Simulation summary

Crystal	Space group	System	Method	Remark	Result
hexagonal ordered Na$_{0.5}$Li$_{0.5}$Se	P6$_{3}$/mmc, no. 194	-	GGA-PBEsol	-	hole conductivity effective mass (directional harmonic mean) 0.657 mₑ
CGeSSi	-	sheet	rev-vdW-DF2	doubtful	ionization potential 4.25 eV